Calculated properties

| formula | space group | system | functional | γ_surf [J/m^2] |
|---|---|---|---|---|
| CuCdAlTe3 | #20 | (201) surface plane | r2SCAN+rVV10 | 0.52 |
| Ba8Ta7O24 | #164 | (0001) surface plane | DFT-r2SCAN | 0.69 |